Computed values

Nb₃W₅ (Im3̄m), point defect W_Nb⁰, 32-atom cell by r2SCAN meta-GGA => mean outward shift of the defect site's first shell of neighbours -0.019 Å, largest shift of a host atom 0.019 Å
MgIn2Ga9 (P4/mmm), neutral In-on-Ga antisite (site 1 of 4), 24-atom cell by DFT (PBEsol) => mean outward shift of the defect site's first shell of neighbours 0.050 Å, largest shift of a host atom 0.134 Å
K2YScTe4 (P2/m), neutral Y vacancy, 32-atom cell by r2SCAN meta-GGA => mean outward shift of the defect site's first shell of neighbours -0.053 Å, largest shift of a host atom 0.173 Å
KCuH₂ (I4̄2d), point defect V_K⁰, 32-atom cell by r2SCAN meta-GGA => mean outward shift of the defect site's first shell of neighbours 0.032 Å, largest shift of a host atom 0.510 Å
ZrAgCu (P6̄m2), point defect V_Zr⁰, 36-atom cell by r2SCAN meta-GGA => mean outward shift of the defect site's first shell of neighbours -0.036 Å, largest shift of a host atom 0.174 Å
In₆Ga₂As₅Sb₃ (Cm), point defect V_Sb⁰ (site 1 of 3), 32-atom cell by r2SCAN meta-GGA => mean outward shift of the defect site's first shell of neighbours -0.240 Å, largest shift of a host atom 0.826 Å
Fe₄RhPt (F4̄3m), point defect Fe_Rh⁰, 24-atom cell by r2SCAN meta-GGA => mean outward shift of the defect site's first shell of neighbours -0.012 Å, largest shift of a host atom 0.075 Å
Sr₂Pd₃Ge (R3̄m), point defect V_Sr⁰, 24-atom cell by r2SCAN meta-GGA => mean outward shift of the defect site's first shell of neighbours -0.050 Å, largest shift of a host atom 0.677 Å